[PBEsol] orthorhombic TaVN2 (space group Imm2), -1.5% uniaxial strain along [010]: volume = 9.5 Å³/atom
[PBEsol] triclinic SrV2P4O14 (space group P-1), -1.5% uniaxial strain along [010]: net moment = 0.19 μB/atom
[rSCAN] trigonal RuMo2Si6 (space group P-3m1): density of states within about 0.2 eV of the Fermi level = 0.511 states/eV per atom
[PBE] tetragonal Cu2InGaSe4 (space group I-42m), +2.25% uniaxial strain along [001], other dimensions held: mean distance to the nearest neighbour = 2.491 Å, shortest distance from In to its first shell of neighbours = 2.667 Å, longest distance from In to its first shell of neighbours = 2.667 Å
[r²SCAN] hafnium pentatelluride, freestanding sheet, +3% biaxial strain in its plane (remark: doubtful): work function = 4.68 eV
[PBEsol] vanadium dioxide(B) (space group C2/m): density of states within about 0.4 eV of the Fermi level = 0.431 states/eV per atom, spin polarisation near the Fermi level = 82.04 %, largest spin moment on one atom = 0.789 μB
[MEAM (force field)] orthorhombic MnFeNi6 (space group Pmm2): shear modulus (Hill average) = 74.57 GPa, Young's modulus (Hill average) = 196.3 GPa, Poisson's ratio (Hill average) = 0.317, longitudinal speed of sound in a polycrystal = 5.718 km/s, transverse speed of sound in a polycrystal = 2.962 km/s, elastic Debye temperature = 439.8 K
[HSE06@PBE] cubic magnesium selenide (space group F-43m), on the lattice of MgS: calculated band gap = 4.15 eV; vs observed: unstrained MgSe (zincblende, F-43m): band gap 4.0 eV